harmonic transition-state theory on RPBE//rev-vdW-DF2 gives the dissociation of adsorbed Ru(C$_{2}$H$_{5}$) into adsorbed Ru(CH$_{3}$CH) and H on Ru(0001) a log10 of the forward rate constant in s⁻¹ (200 °C) of 6.1, a log10 of the forward rate constant in s⁻¹ (300 °C) of 7.3, a log10 of the forward rate constant in s⁻¹ (400 °C) of 8.1 and a log10 of the backward rate constant in s⁻¹ (300 °C, per site at unit coverages) of 8.2. ωB97M-V//ωB97X-D3(BJ) predicts that the gas-phase dissociation VF4⁺ → VF3⁺ + F (remark: not checked against measurements) has a dissociation energy at 0 K of 4.01 eV. harmonic transition-state theory on rev-vdW-DF2 gives loss of a C atom from CNH$_{2}$* to the Mo(111) surface, leaving NH$_{2}$* + C* (remark: this method missed its lab check on barriers; a lower minimum than the products' lies just after the saddle) a log10 of the backward rate constant in s⁻¹ (300 °C, per site at unit coverages) of 0.1. r2SCAN-D4//ωB97X-D3(BJ) gives the gas-phase electron–TaO(OH)$_{3}$ collision process yielding the Ta(OH)$_{3}$⁺ fragment ion, a neutral O atom and 2 free electrons (remark: not checked against measurements) a thermochemical threshold energy at 0 K of 14.44 eV. RPBE//r2SCAN+rVV10 gives the reaction B2H6(g) → BH3* + BH3(g) (dissociative adsorption; one BH3 stays on the Si atom) at the two atoms of one dimer (bare Si and bare Ge) on otherwise H-covered Si(001)-2×1 (2.36 nm² cell) (remark: not checked against measurements) an adsorption energy before reaction (negative if bound) of 0.15 eV, a reaction energy (from the separated reactants to the separated products) of 1.09 eV and a reaction energy (from the separated reactants to the separated products, at the best site found) of 0.52 eV. r2SCAN+rVV10 gives an isolated slab with 12 metal-atom layers built from bulk ferroelectric Pca21 Hf$_{0.5}$Zr$_{0.5}$O$_{2}$ in the (011) orientation (bulk polarization along c, layer-by-layer Hf/Zr ordering, no adsorbates, face labels follow the as-cut polarization) (remark: not checked against measurements; the film left that phase as it relaxed, and what it became depends on the search) a mean bond length of O bound to 3 cations (at the polarization's positive face) of 2.15 Å and a mean Bader charge of O bound to 3 cations (at the polarization's positive face) of -1.31 e. PW6B95-D3(BJ)//ωB97X-D3(BJ) (ωB97X-V for some structures) predicts that the product complex for the gas-phase ligand-exchange reaction WOF4 + AlCl3 → WOClF3 + AlCl2F (multiplicity: singlet) (remark: not checked against measurements) has an enthalpy at 298 K relative to the separated reactants of -130.1 kJ/mol. ωB97M-V/SMD//B3LYP-D4 with no outer waters predicts that [Sc(HO$_{2}$)(H$_{2}$O)$_{5}$]²⁺ in aqueous solution (distorted pentagonal bipyramidal, singlet, ligand bound by 1 O and 1 OH, protonated at coordinated O; ligand, in any protonation state: peroxide) has an intrinsic atomic orbital charge on Sc of 1.46 e, an intrinsic atomic orbital charge on the HO2 ligand of -0.45 e, a mean intrinsic atomic orbital charge per water ligand of 0.20 e and an intrinsic atomic orbital charge on the most positive H of 0.447 e. r2SCAN+rVV10 gives a free-standing (11-20) film of 8 cation layers cut from hexagonal (P-3m1) La2O3 (Miller indices referred to a 3.9 × 3.9 × 6.1 Å cell, clean surface) (remark: not checked against measurements) a polar displacement of the cations relative to the anions in the film's middle (in-plane magnitude) of 0.031 Å and a polar displacement of the cations relative to the anions in the film's middle (out-of-plane magnitude) of 0.000 Å. HSE06 on r2SCAN geometries predicts that an In atom (with a share of the trapped electrons; neighbours O at 2.15, 2.22 and 2.36 Å; nearest metal Zn at 2.72 Å; 3.9 Å from the defect) at interstitial H (charge -1; as a hydroxyl; nearest metals Zn at 2.5 Å, Zn at 2.5 Å, Zn at 3.2 Å, Ga at 3.6 Å and In at 3.6 Å) in low-density a-InGaZnO$_{4}$ (ρ = 4.75 g/cm³) (remark: such values missed their lab check, which had only other elements; a learned potential made the glass; metals trap two of the electrons, and in HSE06 such forms are almost never as stable as charge +1) has a quadrupole coupling C_Q of ¹¹⁵In of -375 MHz and a field-gradient asymmetry η of 0.51. RPBE + defect scattering theory predicts that Ti on Si's site in CoSi (P213) (remark: not checked against measurements; only the initial slope, as a whole at.% may add far less) has a residual resistivity in the dilute limit of 50.3 μΩ cm per at.%. r2SCAN+rVV10 gives a lone ruthenium atom on copper (111) carrying 25% of a monolayer of nitrogen (remark: not checked against measurements; the adatom is metastable, as it's lower once it enters or rearranges the surface; it may sink or react before it hops; the added element's arrangement is assumed) a hopping diffusion barrier in the easiest direction of 2.235 eV. r2SCAN+rVV10 gives wurtzite AlN with B on 16.7% of the cation sites, with the dopants filling whole columns along c (stress-free, Al40B8N48 cell, uniform polarization reversal through the layered hexagonal structure) (remark: this method missed its lab check; real films switch at far lower fields) an intrinsic coercive field from the path's steepest slope (forward) of 38.7 MV/cm and an intrinsic coercive field from the path's steepest slope (backward) of 38.7 MV/cm. HSE06 gives interstitial H near the interface of nitrided SiO2 on 4H-SiC(11-20) (5.3 Å into the 4H-SiC from interface 2, bonded to 1 C + 1 Si at charge +1, bonded to 4 Si at charge -1) (remark: one site in one model; its depth differs with its charge; this method missed its lab check; includes rebonding) a mass-weighted displacement ΔQ between the charge states (+1/-1) of 3.9 amu^½ Å. RPBE//rev-vdW-DF2 predicts that the breakup of the adsorbed acetylacetonate complex Al(CH$_{3}$CH(CH$_{2}$)CH$_{3}$)(acac) into the adsorbates Al(acac) and CH$_{3}$CH(CH$_{2}$)CH$_{3}$ on aluminum/nickel-terminated NiAl(110) (acac: acetylacetonate) (remark: this method puts whole depositions too far uphill) has a reaction energy (each species adsorbed separately) of 0.53 eV. HSE06 predicts that oxygen vacancy with 2 incorporated hydrogen atoms near the interface of amorphous HfO$_{2}$ on amorphous InGa$_{3}$Zn$_{2}$O$_{8}$ (d$_{int}$ = 1.0 Å (in a-HfO$_{2}$, from interface #1)) (remark: one site in one model; includes a wider rearrangement of the stack; a lower structure may be missing; not checked against measurements) has a binding energy (positive if bound) relative to 2 free H atoms (charge +2 before and after) of 4.31 eV.